Calculated properties

crystal; symmetry; system; theory; result
Li2ZnS2; P3m1, No. 156; -; r²SCAN+rVV10; net magnetization 0.00 μB/atom
MgCr2V2Se8; Imm2, No. 44; (110) surface; r²SCAN; electron work function 5.72 eV